{"formula": "NiGe", "case": "film, in (001) orientation,, about 12 Å thick, with Si for the outermost Ge", "xc": "r2SCAN meta-GGA", "electronic density of states near the Fermi level (within about 0.2 eV) [states/eV per atom]": 0.412}